Calculated properties

Crystal; System; Theory; Remark; Result
diffusion of the Al self-interstitial along the coincidence interface of NiAl(110) with Si-terminated 3C-SiC(111); 10:14 heterointerface supercell, azimuthal angle 10.9°, misfit strain of 1.4% and -0.6% accommodated in SiC; PBEsol; "the same calculation in r2SCAN missed its lab check; an idealized interface; the defect's lowest form includes an antisite, and might come apart; a path might leave an antisite behind; may depend on the cell's width"; "[001] migration barrier 1.80 eV; lowest-direction migration energy relative to bulk 1.05 eV; migration barrier in the easiest direction minus the bulk's, plus the segregation energy -2.69 eV"
CsCl-type RuAl(110) / about 10 Å of melt-quenched TaN / CsCl-type RuAl(110) junction; mean over 3 small models, layers listed bottom up, close-packed rows aligned; r²SCAN; "this method missed its lab check; a learned potential made the glass; it has moments that may be an artifact"; "rigid-separation work at the weakest cleavage plane 4.00 J/m²; relaxed W_sep, weakest rigid-cut plane 3.17 J/m²"